{"formula": "MnCoPtZn", "sg": "F-43m, #216", "case": "neutral V_{Co} defect, 32-atom cell", "xc": "DFT (r2SCAN)", "mean radial shift ⟨Δr⟩ of the defect's first neighbours (negative if inward) [angstrom]": -0.031, "maximum displacement of a host atom from its unrelaxed position [angstrom]": 0.046}
{"formula": "Mg3Cd3S2Se4", "sg": "Cm, #8", "case": "neutral V_{Se} defect (site 4 of 4), 36-atom cell", "xc": "DFT (r2SCAN)", "mean radial shift ⟨Δr⟩ of the defect's first neighbours (negative if inward) [angstrom]": -0.276, "maximum displacement of a host atom from its unrelaxed position [angstrom]": 0.937}
{"formula": "In8Te4Se3S", "sg": "P3m1, #156", "case": "neutral Se_{Te} defect (site 4 of 4), 48-atom cell", "xc": "rVV10", "mean radial shift ⟨Δr⟩ of the defect's first neighbours (negative if inward) [angstrom]": -0.104, "maximum displacement of a host atom from its unrelaxed position [angstrom]": 0.104}
{"formula": "ScHfPt", "sg": "Pnma, #62", "case": "neutral Sc_{Pt} defect, 24-atom cell", "xc": "DFT (r2SCAN)", "mean radial shift ⟨Δr⟩ of the defect's first neighbours (negative if inward) [angstrom]": 0.076, "maximum displacement of a host atom from its unrelaxed position [angstrom]": 0.265}
{"formula": "ZrTi4VN6", "sg": "P1, #1", "case": "neutral Vac_{Ti} defect (site 3 of 4), 36-atom cell", "xc": "DFT (r2SCAN)", "mean radial shift ⟨Δr⟩ of the defect's first neighbours (negative if inward) [angstrom]": 0.069, "maximum displacement of a host atom from its unrelaxed position [angstrom]": 0.148}
{"formula": "Hf3ZrS5Se3", "sg": "P3m1, #156", "case": "neutral V_{S} defect (site 5 of 5), 36-atom cell", "xc": "r2SCAN+D3(BJ)", "mean radial shift ⟨Δr⟩ of the defect's first neighbours (negative if inward) [angstrom]": 0.368, "maximum displacement of a host atom from its unrelaxed position [angstrom]": 0.384}
{"formula": "CoAgCu5", "sg": "I4mm, #107", "case": "neutral V_{Ag} defect, 35-atom cell", "xc": "DFT (r2SCAN)", "mean radial shift ⟨Δr⟩ of the defect's first neighbours (negative if inward) [angstrom]": -0.082, "maximum displacement of a host atom from its unrelaxed position [angstrom]": 0.281}
{"formula": "Pb6Se5Te", "sg": "C2/m, #12", "case": "neutral V_{Se} defect (site 1 of 3), 36-atom cell", "xc": "DFT (r2SCAN)", "mean radial shift ⟨Δr⟩ of the defect's first neighbours (negative if inward) [angstrom]": -0.020, "maximum displacement of a host atom from its unrelaxed position [angstrom]": 0.075}
{"formula": "Y2Cu3Zn4Al", "sg": "P-4m2, #115", "case": "neutral Cu_{Zn} defect (site 1 of 3), 40-atom cell", "xc": "DFT (r2SCAN)", "mean radial shift ⟨Δr⟩ of the defect's first neighbours (negative if inward) [angstrom]": -0.022, "maximum displacement of a host atom from its unrelaxed position [angstrom]": 0.028}
{"formula": "BaAuAl2Ge", "sg": "I4mm", "case": "neutral Ba vacancy, 25-atom cell", "xc": "DFT (r2SCAN)", "mean radial shift ⟨Δr⟩ of the defect's first neighbours (negative if inward) [angstrom]": -0.030, "maximum displacement of a host atom from its unrelaxed position [angstrom]": 0.076}
{"formula": "InGaAl2P4", "sg": "Pmm2, #25", "case": "neutral In_{Al} defect, 64-atom cell", "xc": "DFT (r2SCAN)", "mean radial shift ⟨Δr⟩ of the defect's first neighbours (negative if inward) [angstrom]": 0.144, "maximum displacement of a host atom from its unrelaxed position [angstrom]": 0.148}
{"formula": "Ni5GeSi", "sg": "P4/mmm, #123", "case": "neutral V_{Ge} defect, 28-atom cell", "xc": "DFT (r2SCAN)", "mean radial shift ⟨Δr⟩ of the defect's first neighbours (negative if inward) [angstrom]": -0.034, "maximum displacement of a host atom from its unrelaxed position [angstrom]": 0.041}
{"formula": "NiAu5Cu6", "sg": "Cmmm, #65", "case": "neutral V_{Au} defect (site 3 of 3), 36-atom cell", "xc": "DFT (r2SCAN)", "mean radial shift ⟨Δr⟩ of the defect's first neighbours (negative if inward) [angstrom]": -0.056, "maximum displacement of a host atom from its unrelaxed position [angstrom]": 0.137}
{"formula": "ordered In0.375Ga0.625Sb", "sg": "Pmm2, #25", "case": "neutral V_{Sb} defect (site 1 of 6), 32-atom cell", "xc": "DFT (r2SCAN)", "mean radial shift ⟨Δr⟩ of the defect's first neighbours (negative if inward) [angstrom]": -0.154, "maximum displacement of a host atom from its unrelaxed position [angstrom]": 0.718}
{"formula": "BaPdRhGe2", "sg": "I-4m2, #119", "case": "neutral Ge_{Rh} defect, 25-atom cell", "xc": "DFT (r2SCAN)", "mean radial shift ⟨Δr⟩ of the defect's first neighbours (negative if inward) [angstrom]": 0.107, "maximum displacement of a host atom from its unrelaxed position [angstrom]": 0.116}
{"formula": "Ir2PdZn4", "sg": "I4/mmm, #139", "case": "neutral V_{Ir} defect, 28-atom cell", "xc": "DFT (r2SCAN)", "mean radial shift ⟨Δr⟩ of the defect's first neighbours (negative if inward) [angstrom]": -0.036, "maximum displacement of a host atom from its unrelaxed position [angstrom]": 0.070}
{"formula": "KNa2Au3P2", "sg": "R-3m", "case": "neutral P vacancy, 32-atom cell", "xc": "DFT (r2SCAN)", "mean radial shift ⟨Δr⟩ of the defect's first neighbours (negative if inward) [angstrom]": 0.141, "maximum displacement of a host atom from its unrelaxed position [angstrom]": 0.351}
{"formula": "Zr2NbCN2", "sg": "I4/mmm, #139", "case": "neutral N_{C} defect, 30-atom cell", "xc": "DFT (r2SCAN)", "mean radial shift ⟨Δr⟩ of the defect's first neighbours (negative if inward) [angstrom]": 0.040, "maximum displacement of a host atom from its unrelaxed position [angstrom]": 0.089}
{"formula": "Fe5Co5PtNi", "sg": "Imm2, #44", "case": "neutral Ni_{Co} defect (site 3 of 5), 24-atom cell", "xc": "DFT (r2SCAN)", "mean radial shift ⟨Δr⟩ of the defect's first neighbours (negative if inward) [angstrom]": 0.016, "maximum displacement of a host atom from its unrelaxed position [angstrom]": 0.020}
{"formula": "MoN", "sg": "Pm-3m", "case": "neutral N vacancy, 24-atom cell", "xc": "DFT (r2SCAN)", "mean radial shift ⟨Δr⟩ of the defect's first neighbours (negative if inward) [angstrom]": 0.084, "maximum displacement of a host atom from its unrelaxed position [angstrom]": 0.084}
{"formula": "Zr4NiGa", "sg": "I422, #97", "case": "neutral Ga_{Ni} defect, 24-atom cell", "xc": "DFT (r2SCAN)", "mean radial shift ⟨Δr⟩ of the defect's first neighbours (negative if inward) [angstrom]": 0.037, "maximum displacement of a host atom from its unrelaxed position [angstrom]": 0.064}
{"formula": "Ca3InN3", "sg": "P63/m", "case": "neutral In vacancy, 28-atom cell", "xc": "DFT (r2SCAN)", "mean radial shift ⟨Δr⟩ of the defect's first neighbours (negative if inward) [angstrom]": 0.209, "maximum displacement of a host atom from its unrelaxed position [angstrom]": 0.307}
{"formula": "ZnTiNb2O8", "sg": "P2, #3", "case": "neutral V_{Nb} defect (4-fold site), 24-atom cell", "xc": "DFT (r2SCAN)", "mean radial shift ⟨Δr⟩ of the defect's first neighbours (negative if inward) [angstrom]": 0.107, "maximum displacement of a host atom from its unrelaxed position [angstrom]": 0.204}
{"formula": "rock-salt PbPo", "case": "neutral V_{Pb} defect, 32-atom cell", "xc": "DFT (r2SCAN)", "mean radial shift ⟨Δr⟩ of the defect's first neighbours (negative if inward) [angstrom]": -0.016, "maximum displacement of a host atom from its unrelaxed position [angstrom]": 0.039}